HSE06 hybrid DFT run on alpha-quartz silicon dioxide, Au interstitial (Au_i), charge +2, spin 1/2, about C2 symmetry, nucleus: O with 2 Si at 1.64 to 1.66 Å, 2.47 Å from the atom with the most spin, mean of 2 alike (remark: the sign means little, as η is near 1) finished: quadrupole coupling eQVzz/h of ¹⁷O = -4.73 MHz, field-gradient asymmetry η = 0.90